DFT results

r²SCAN + spin-orbit coupling run on orthorhombic CdGeAsP (#24) finished: r2SCAN Eg w/ SOC = 0.64 eV
r²SCAN + spin-orbit coupling run on triclinic Mo5Tl4O17 (#2) finished: r2SCAN Eg w/ SOC = 2.55 eV
r²SCAN + spin-orbit coupling run on tetragonal BeCN2 (#122) finished: r2SCAN Eg w/ SOC = 4.89 eV
r²SCAN + spin-orbit coupling run on hexagonal LiK5As2 (#194) finished: r2SCAN Eg w/ SOC = 0.66 eV
r²SCAN + spin-orbit coupling run on monoclinic C20H10F6 (#15) finished: r2SCAN Eg w/ SOC = 2.34 eV
r²SCAN + spin-orbit coupling run on monoclinic Ba2Te3O8 (#15) finished: r2SCAN Eg w/ SOC = 4.09 eV
r²SCAN + spin-orbit coupling run on monoclinic BiLaS3 (#11) finished: r2SCAN Eg w/ SOC = 1.14 eV
r²SCAN + spin-orbit coupling run on trigonal Cd2K3RbH8 (#164) finished: r2SCAN Eg w/ SOC = 3.54 eV